Simulation summary

1. CoRu₂Mo in P6̄m2: DFT (r2SCAN) formation energy from the elements 0.2 eV/atom
2. ZrTe₃ in P2₁/m: HSE06+D3(BJ) (remark: doubtful: it includes the strain energy of another functional's geometry) formation energy from the elements -0.8 eV/atom
3. BaMgAuSiGe in C2221: hybrid DFT (HSE06) (remark: doubtful: it includes the strain energy of another functional's geometry) formation energy from the elements -0.5 eV/atom
4. AuMnSe₄ in P2/m: MS0 (remark: doubtful: it includes the strain energy of another functional's geometry) formation energy from the elements -0.3 eV/atom
5. Ge7Si6C3 in R3m: PET-OMAD-S (machine-learned potential) formation energy from the elements 0.4 eV/atom
6. Nb4Fe2NiPtSn4 in I-4: DFT-LDA formation energy from the elements -0.3 eV/atom
7. Ti2Ta2Zn in Fmmm: MACE-MPA-0 (machine-learned potential) formation energy from the elements 0.0 eV/atom
8. Cd5S2Se3 in I-4m2: PET-OMAD-S+D3(BJ) (machine-learned potential) formation energy from the elements -0.6 eV/atom
9. Sr₆As₃P in Cm: DFT (PBEsol) formation energy from the elements -1.1 eV/atom
10. LaYAu4 in P4/mmm: DFT-LDA (remark: doubtful: it includes the strain energy of another functional's geometry) formation energy from the elements -0.8 eV/atom
11. Rb3CrH6 in Fm-3m: DFT (PBEsol) formation energy from the elements -0.2 eV/atom
12. Rb₂H₂Te in C2/c: PET-OMAD-S (machine-learned potential) formation energy from the elements -0.6 eV/atom